Compound	Case	Functional	Remark	Isotropic ⁴⁷Ti hyperfine coupling a [MHz]	Axial ⁴⁷Ti hyperfine coupling b (A∥ = a + 2b) [MHz]
anatase (TiO₂)	vanadium substitutional on Ti, charge 0, spin 1/2, about Cs symmetry, nucleus: Ti with 6 O at 1.90 to 1.99 Å, 3.01 Å from the atom with the most spin, mean of 2 alike	PBEsol on HSE06 geometries	hardly checked against measurements for such a metal	-3.51	-0.23